Computed values

When As substituting for S (next to 1 Cd and 3 Hg) in CdHgS2 (space group P3m1) (1 in 18) is calculated with GGA-PBE, the substitution energy is 1.50 eV.
When Cl_S (site 2 of 3) in ordered SnS1.5Se0.5 (space group Imm2, #44) (on 1 of 12 sublattice sites) is calculated with PET-OMat-S (machine-learned potential), the substitution energy is -0.77 eV.
We ran GGA-PBEsol on Cd_Sb (site 2 of 2) in beta-Sb2Te3 (space group C2/m, #12) (on 1 of 12 sublattice sites) and found that its substitution energy is -0.42 eV.
When O_N (site 4 of 4) in α-Ge3N4 (on 1 of 16 sublattice sites) is calculated with SevenNet-l3i5+D3(BJ) (machine-learned potential), the substitution energy is -1.33 eV.
We ran LDA on Ge_P (site 1 of 4) in ordered In0.8Ga0.2P0.8As0.2 (space group Cm, #8) (on 1 of 12 sublattice sites) (remark: doubtful: it includes the strain energy of another functional's geometry) and found that its substitution energy is 1.31 eV.
When N_O (site 3 of 8) in SiO2 (space group P1, #1) (on 1 of 16 sublattice sites) is calculated with GGA-PBE, the substitution energy is 5.29 eV.
We ran LDA on Ba_Rb in RbBr (space group Immm, #71) (+3% biaxial strain in the (110) plane, 1/16 doping) (remark: doubtful: it includes the strain energy of another functional's geometry) and found that its substitution energy is 0.41 eV.
We ran r²SCAN on Sn_Ge in GeSb2Te4 (space group R-3m, #166) (on 1 of 4 sublattice sites) and found that its substitution energy is -0.55 eV.